Calculated properties

DFT (PBE) run on tungsten molybdenum oxide WMoO₆ (P4/mmm, No. 123), at a pressure of 2.5 GPa finished: lattice constant a = 3.807 Å, lattice constant c = 7.613 Å, density = 5.656 g/cm³, mean distance to the nearest neighbour = 1.902 Å, shortest distance from Mo to its first shell of neighbours = 1.900 Å, longest distance from Mo to its first shell of neighbours = 1.903 Å
PET-OMat-S (machine-learned potential) run on PdNiGe2 (Pmn21), -0.75% biaxial strain in the (001) plane finished: volume = 15.1 Å³ per atom
DFT-LDA run on tin germanide SnGe (I4̄m2, No. 119), under uniaxial strain of +2% in the [110] direction, other dimensions fixed finished: density of states at the Fermi level = 0.452 states/eV per atom, mean Fermi velocity = 12.55 10⁵ m/s, uniaxial stress, positive in tension = 2.494 GPa
DFT (PBEsol) run on VSeTe, two-dimensional crystal, uniaxial Δa/a0 = +3% at fixed transverse dimensions, with a the shortest lattice vector finished: largest spin moment on one atom = 1.032 μB
DFT (PBE) run on niobium silicide Nb₅Si₃ (I4/mcm, No. 140) finished: density of states within about 0.4 eV of the Fermi level = 0.427 states/eV per atom
SevenNet-l3i5 (machine-learned potential) run on intermetallic CoAg (P6̄m2, No. 187) finished: volume = 14.6 Å³ per atom
SCAN run on hexagonal FeSe (P6₃/mmc, No. 194) finished: density of states within about 0.2 eV of the Fermi level = 1.045 states/eV per atom, spin polarisation near the Fermi level = -42.53 %, largest spin moment on one atom = 2.852 μB
DFT (PBE) run on Ga2Sb3P3As2 (Imm2), on the lattice of Ga2Al3P3As2 finished: mean distance to the nearest neighbour = 2.441 Å, mean distance from the Sb site to its 4 nearest neighbours = 2.683 Å
PET-OMat-S (machine-learned potential) run on niobium nickel aluminum silicide Nb₈Ni₂AlSi (P422, No. 89) finished: energy of formation = -0.26 eV per atom
DFT (PBEsol) run on 4H-Au (P63/mmc), started as P63/mmc finished: density of states within about 0.2 eV of the Fermi level = 0.292 states/eV per atom, mean Fermi velocity = 13.03 10⁵ m/s, energy relative to the fcc structure = 1.21 meV/atom
hybrid DFT (HSE06) run on sodium gold oxide NaAuO (Cmme, No. 67) finished: calculated band gap = 3.06 eV
vdW-DF-C09 run on NiBrI (R3m, No. 160), biaxially strained by +4.5% in the (0001) plane finished: net moment = 0.00 μB per atom
r2SCAN+D4 run on gray antimony (Sb), (112̄0) plane strained biaxially by +2.25%, remaining dimensions unchanged (remark: doubtful: the k-mesh, or the interpolation on it, may be too coarse) finished: density of states within about 0.2 eV of the Fermi level = 0.058 states/eV per atom
PET-OMAD-S (machine-learned potential) run on Ti₂SSe₃, two-dimensional crystal, in-plane uniaxial ε = -1.5%, ⊥ shortest lattice translation finished: energy relative to the unstrained cell = 1.367 meV/atom, uniaxial stress, positive in tension = -0.872 N/m
DFT (r2SCAN) run on barium copper ruthenium arsenide BaCuRuAs₂ (I4̄m2, No. 119), (001) plane strained biaxially by +1.5%, remaining dimensions unchanged finished: density of states within about 0.2 eV of the Fermi level = 0.671 states/eV per atom, mean in-plane stress, positive in tension = 2.333 GPa
DFT-LDA run on intermetallic CuAuAg₆In₄ (Cm, No. 8) finished: volume = 17.4 Å³ per atom